Simulation summary

- Hf2TiNbGe2 in P4_2/mmc: PBEsol with the coupling to phonons Sommerfeld coefficient 13.56 mJ/(mol K²)